Task: estimate the r2SCAN meta-GGA result for Al₃PdZr₂ (space group R3̄m).
Answer: plasma frequency 3.76 eV, rms electron group velocity at EF 4.31 ×10⁵ m/s, ρ0λ product 15.9 ×10⁻¹⁶ Ω m², minimum plasma frequency 3.72 eV, largest intraband plasma frequency 3.84 eV and product of bulk resistivity and mean free path (ρ0λ) along the optimal axis 15.1 ×10⁻¹⁶ Ω m²